{"compound": "WPt5", "space_group": "P-62m", "system": "at 3 GPa", "method": "r²SCAN", "lowest Γ-point phonon frequency excluding acoustic modes (imaginary reported as negative) [1/cm]": 76.08}
{"compound": "Cu2Ni", "space_group": "P-3m1", "method": "r²SCAN", "lowest Γ-point phonon frequency excluding acoustic modes (imaginary reported as negative) [1/cm]": 107.5}
{"compound": "AlAu6Ta", "space_group": "P4/mmm", "method": "PBEsol", "lowest Γ-point phonon frequency excluding acoustic modes (imaginary reported as negative) [1/cm]": -50.41}
{"compound": "Fe2MnPt", "space_group": "I4/mmm", "system": "lattice parameters set to MnFe2Ni values", "method": "MACE-MPA-0 (machine-learned potential)", "lowest Γ-point phonon frequency excluding acoustic modes (imaginary reported as negative) [1/cm]": 182.0}